Calculated properties

## rhombohedral Zn2NCl in R3m, atomically thin sheet, 1 layer thick
optB88-vdW results
remark: doubtful: it includes the strain energy of another functional's geometry
formation energy: -0.41 eV per atom

## BaCu2Bi2O8 in R-3
GGA-PBEsol results
formation energy: -0.92 eV per atom

## monoclinic In3Se2S in Cm
PBE+D3 results
remark: doubtful: it includes the strain energy of another functional's geometry
formation energy: -0.55 eV per atom

## hexagonal RuNiSi in P-62m
r²SCAN results
formation energy: -0.35 eV per atom

## tetragonal SrAu2O4 in I4_1/a
MACE-MPA-0 (machine-learned potential) results
formation energy: -1.21 eV per atom

## ordered HfSe0.75S0.25Te, atomically thin sheet
AM05 results
remark: doubtful: it includes the strain energy of another functional's geometry
formation energy: -1.10 eV per atom

## orthorhombic TiMo7 in Cmmm
GGA-PBEsol results
formation energy: -0.10 eV per atom

## SnPbZrTiO6 in Imm2
GGA-PBE results
remark: doubtful: it includes the strain energy of another functional's geometry
formation energy: -2.35 eV per atom